First-principles data

An O atom (bonded to 1 In and 2 Ga; 2.32 Å from the defect) at interstitial H (charge +1; as a hydroxyl; nearest metals Ga at 2.4 Å, Zn at 2.5 Å, Zn at 2.7 Å, Zn at 2.8 Å and Ga at 3.0 Å) in a-InGaZnO$_{4}$ was studied in r2SCAN meta-GGA (remark: such values missed their lab check; a learned potential made the glass), where its ¹⁷O quadrupolar coupling constant C_Q equals 5.37 MHz and its η$_{Q}$ equals 0.20.